Formula & Symmetry & System & Theory & Result \\
\hline
Th8Tc3Te4S & R-3m & neutral V_Te defect, 9e (0.5, 0, 0), Te-rich environment & r2SCAN+rVV10 & formation energy before geometry optimization 3.74 eV; Δμ_tot 0.0 μB \\
CaIn2O4 & Fd-3m & Ca vacancy, in the growth that favours it most & r2SCAN with HSE06 band edges & defect formation enthalpy with the Fermi energy at midgap 3.99 eV \\